DFT results

Within GGA-PBE, MgFe₃C₂ (space group P6/mmm, No. 191) is found to have an a-axis length of 5.076 Å and a lattice parameter c of 2.621 Å.

MgCu₂ (space group Fd3̄m, No. 227) was studied in GGA-PBEsol, where its a-axis length equals 6.944 Å, its ρ_calc equals 6.006 g cm⁻³ and its mean distance to the closest neighbouring atom equals 2.596 Å. Experiment gives it a = 7.044 Å (cubic) and a density of 5.7924 g/cm³ (single crystal, 200 K).

Within GGA-PBEsol, Rb₂PbCdCl₆ (space group P4/mmm, No. 123) (P = 3 GPa) is found to have an a-axis length of 5.295 Å, a lattice parameter c of 10.36 Å, a ρ_calc of 4.020 g cm⁻³, a mean distance to the closest neighbouring atom of 2.772 Å, a shortest Cl–X distance (X in the first shell) of 2.450 Å and a maximum distance from Cl to its first-shell neighbors of 2.648 Å.

Within GGA-PBEsol, CoIr₂ (space group P3̄m1, No. 164) (+2% biaxial strain parallel to (0001)) is found to have an a-axis length of 2.716 Å, a lattice parameter c of 6.291 Å, a ρ_calc of 18.32 g cm⁻³, a mean distance to the closest neighbouring atom of 2.564 Å, a shortest Co–X distance (X in the first shell) of 2.564 Å and a maximum distance from Co to its first-shell neighbors of 2.716 Å.

SnSiGe₂ (space group P4̄m2, No. 115) was studied in GGA-PBE, where its a-axis length equals 4.168 Å, its lattice parameter c equals 11.84 Å, its ρ_calc equals 4.715 g cm⁻³, its mean distance to the closest neighbouring atom equals 2.535 Å, its shortest Sn–X distance (X in the first shell) equals 2.634 Å and its maximum distance from Sn to its first-shell neighbors equals 2.645 Å.

Within r²SCAN, InGa₂As₃ (space group Imm2, No. 44) is found to have an a-axis length of 4.103 Å, a cell length b of 12.32 Å, a lattice parameter c of 5.828 Å, a ρ_calc of 5.399 g cm⁻³ and a mean distance to the closest neighbouring atom of 2.481 Å.

Within GGA-PBEsol, Nb₅CN₄ (space group P6̄m2, No. 187) is found to have an a-axis length of 2.952 Å, a lattice parameter c of 14.25 Å, a ρ_calc of 8.224 g cm⁻³, a mean distance to the closest neighbouring atom of 2.209 Å, a shortest N–X distance (X in the first shell) of 2.198 Å and a maximum distance from N to its first-shell neighbors of 2.252 Å.

Within GGA-PBE, Ni₄Si₃Ge (space group Pm, No. 6) ([100] axis strained uniaxially by +2%) is found to have an a-axis length of 5.359 Å, a cell length b of 3.321 Å, a lattice parameter c of 5.704 Å, a ρ_calc of 6.406 g cm⁻³, a mean distance to the closest neighbouring atom of 2.312 Å and a shortest Si–X distance (X in the first shell) of 2.290 Å.